When In5PdSc in #123 is calculated with DFT (r2SCAN), the average DOS within approximately ±0.4 eV of the Fermi level is 0.376 states/eV per atom.
We ran DFT (r2SCAN) on Ca3Cs3SeI8 in #1 (dopants close together) (remark: doubtful: the reference from which the result counts may be unsound) and found that its pair binding energy (negative = bound) is -1.312 eV.
When Mn2FeV3Ge2N2 in #42 is calculated with SevenNet-0 (machine-learned potential), the ΔH_f is -0.51 eV atom⁻¹.
When a (0001) thin film of Co2Fe2Ge (around 12 Å in thickness, indices relative to the ordered structure's axes, outermost Fe exchanged for Ni) is calculated with hybrid DFT (HSE06) (remark: doubtful: the cells may be in different spin or electronic states, so their differences needn't come from the stated change), the average DOS within approximately ±0.2 eV of the Fermi level is 0.210 states/eV per atom and the spin polarisation in the vicinity of the Fermi level is 5.16 %.
When Ga-site Hg (HgGa) in WZ gallium arsenide (substituted fraction x = 1/18) is calculated with SevenNet-0 (machine-learned potential), the substitution energy E_sub is 1.06 eV.
We ran DFT (PBEsol) on a neutral Mg vacancy (site 1 of 2) in Mg2PtGaO6 in R3 (40-atom cell) (remark: doubtful: the average over energy may be far from the value at the Fermi level itself, and can even change the other way) and found that its average DOS within approximately ±0.4 eV of the Fermi level is 0.486 states/eV per atom.
When the (11-20) facet of ordered CaAuAs0.5Sb0.5 in #156 (film thickness 6.8 Å) is calculated with DFT (PBEsol), the ionization energy is 4.57 eV.
We ran DFT (r2SCAN) on ordered Hf0.5Ti0.5N in #12 and found that its ΔH_f is -1.97 eV atom⁻¹.
We ran DFT (r2SCAN) on a neutral La monovacancy (VLa) (site 2 of 2) in ZnLaSi in #194 (supercell size: 36 atoms) and found that its average DOS within approximately ±0.4 eV of the Fermi level is 0.521 states/eV per atom.
When Sb-site Te (TeSb) (site 2 of 3) in ordered AlAs0.5Sb0.5 in #8 (substituted fraction x = 1/8) is calculated with HISS (remark: doubtful), the average DOS within approximately ±0.4 eV of the Fermi level is 0.182 states/eV per atom.
When the (110) facet of InAg2Ca in #225 (film thickness 4.9 Å) is calculated with HSEsol (remark: doubtful: it includes the strain energy of another functional's geometry), the surface energy σ is 0.69 J m-2.
We ran r²SCAN+rVV10+SOC on a two-dimensional (2D) nanosheet of Sn3HfS5Se3 in #6 (2-layer) and found that its cleaving energy is 0.28 J m-2.
When a two-dimensional (2D) nanosheet of InGeTe in #166 (1-layer) is calculated with PBEsol+D3(BJ), the ΔH_f is -0.04 eV atom⁻¹.
When the (11-20) facet of TlPrTe2 in #166 (film thickness 4.5 Å) is calculated with r²SCAN+SOC, the largest on-site spin moment is 1.953 μ_B and the maximum absolute local orbital moment is 0.421 μ_B.
We ran hybrid DFT (HSE06) on a neutral Cu-on-Se antisite (CuSe) (site 2 of 2) in ZnCu2SiSSe3 in #1 (40-atom supercell, elemental reference states) (remark: doubtful: it includes the strain energy of another functional's geometry) and found that its formation energy E_f is 3.52 eV.
We ran DFT (PBEsol) on the (10-10) facet of ZnTi3N in #194 (film thickness 19.6 Å) and found that its average DOS within approximately ±0.2 eV of the Fermi level is 0.607 states/eV per atom.